Simulation summary

- ferroelectric o-phase (Pca21) Hf0.5Zr0.5O2 (001) layer between two grounded Mo (110) contacts, 6 cation planes thick, ordered alloy, bcc Mo strained to fit the film, abrupt single-domain model, polarization counted from cubic fluorite, planes counted from the interface that the polarization points away from: r²SCAN+rVV10 (remark: not checked against measurements) out-of-plane component of the cation–anion relative polar displacement for cation layer 2 0.27 angstrom, out-of-plane component of the cation–anion relative polar displacement for cation layer 3 0.28 angstrom, out-of-plane component of the cation–anion relative polar displacement for cation layer 4 0.29 angstrom, out-of-plane component of the cation–anion relative polar displacement for cation layer 5 0.28 angstrom
- reaction Cu(hfac)2* → Cu(hfac)* + hfac* on Al-terminated θ-CuAl2(001) precovered with 3.8 C2H5 per nm², 1.83 nm² cell, hfac: hexafluoroacetylacetonate: rev-vdW-DF2 (remark: this method missed its lab check on clean surfaces' barriers; the surface itself rearranges; further bonds break past the saddle) activation energy from the adsorbed reactant 0.30 eV, ETS relative to the gas-phase reactant -3.97 eV, TS energy shift, covered minus clean surface, gas-referenced 1.84 eV
- the gas-phase dissociative electron attachment e⁻ + AuCl → Au⁻ + Cl: B2GP-PLYP-D3(BJ)//ωB97X-D3(BJ) (remark: not checked against measurements) thermochemical onset at 0 K 0.70 eV
- F interstitial in amorphous In-Ga-O (In:Ga = 2:1), fluoride site at q = -1, F–In bond lengths 2.25, 2.25 and 2.42 Å, EF at the CBM, referenced to ½F2: HSE06 (relaxed in HSE06) (remark: a learned potential made the glass; not checked against measurements; one site in one model; the glass itself moved as HSE06 relaxed it) formation energy in charge state -1 -2.92 eV
- gaseous BCl2(NH2), name: aminodichloroborane: ωB97X-D3(BJ) zero-point energy correction 0.932 eV, lowest harmonic vibrational wavenumber 264 cm-1, maximum harmonic vibrational wavenumber 3736 cm-1
- amorphous In-Ga-O with In:Ga = 1:5, Ga atom (bonded to 6 O at 1.89 to 2.16 Å), pristine, quenched model 1: LAK on r²SCAN geometries (remark: such values missed their lab check; a learned potential made the glass) C_Q(⁷¹Ga) -5.2 MHz
- gaseous RuH2Cl2, name: dichlorodihydridoruthenium: ωB97M-V//ωB97X-D3(BJ) GS spin multiplicity 3
- hexagonal La2O3 [P-3m1], manganese dopant on a lanthanum site, net spin moment: 1 μB for charge +3, 2 μB for charge +2: DFT-HSE06 (remark: the spin is unsure; may be a broken-symmetry spin state; from an extrapolated curve; such values missed their lab check) reorganisation energy λ for q = +3, starting at the q = +2 equilibrium geometry 0.99 eV, Huang-Rhys parameter for charge state +3, from the relaxed geometry of charge state +2 36
- zinc blende AlP [F-43m], interstitial hydrogen, 1E20 defects/cc, defect charge +1, free-carrier scattering off: r²SCAN + T-matrix and Boltzmann transport (remark: this method missed its lab check on dopants that give free carriers; the defect's scattering is probably a little low; rough, as an atom is too loosely held to be harmonic) phonon thermal conductivity degradation (T = 300 K) 63 %, increase in inverse thermal conductivity at 300 K 16 m K/kW
- vacant N site close to the coherent, pseudomorphic Al0.25Ga0.75N/GaN(0001) interface, 4.1 Å into the Al0.25Ga0.75N from interface 2, the N face, (000-1), of GaN against Al0.25Ga0.75N, at a site bonded to 1 Al + 3 Ga: DFT-HSE06 (remark: one site in one model; this method missed its lab check) ε(+1/0) − E_VBM, Al0.25Ga0.75N 3.34 eV, conduction band minimum of Al0.25Ga0.75N minus the (+1/0) charge transition level 0.38 eV
- 4H-SiC, selenium dopant on a carbon site, at the h site of C, total magnetic moment 0 μ_B for q = +2 and 1 μ_B for q = +1: DFT-r2SCAN (remark: such energies were too low in their lab check) vertical photoionization energy for electron emission from charge state +1 1.22 eV, vertical photoluminescence energy for hole capture at charge +1 1.39 eV
- polar Pca2₁ Hf0.25Zr0.75O2 containing Ba on 6.25% of cation sites together with compensating O-site vacancies on 3.12% of O sites, zero stress, one Zr23Hf7Ba2O62 special quasirandom structure (SQS): r²SCAN+rVV10 effective CN of O 3.2, mean interatomic distance from O to its bonded neighbors 2.137 angstrom